DFT results

1. tetragonal CdZn₂WAs₄ (I4̄2m): PBEsol compression modulus 66 GPa
2. rhombohedral Y₃ZrCo₆Al₂ (R3m): PBEsol compression modulus 128 GPa
3. Al3BiSb2O6 (C2/m): PBEsol compression modulus 150 GPa
4. rhombohedral RbK₂YI₆ (R3̄): PET-OMat-S (machine-learned potential) compression modulus 10 GPa